formula, case, functional, remark, lattice thermal conductivity at 200 K [W/(m K)], lattice thermal conductivity at 400 K [W/(m K)], lattice thermal conductivity at 600 K [W/(m K)]
4H-silicon carbide, "Pb at the Si position, 4H polytype, hexagonal (h) Si site, neutral, 1e20 defects/cm³, averaged over directions", r2SCAN + T-matrix and Boltzmann transport, this method missed its lab check, 181, 111, 81.7